Computed values

With r²SCAN with spin–orbit coupling, we obtain for CuPt-ordered GaAlAs2 (R3m) an intrinsic S at 900 K of -418 μV K⁻¹.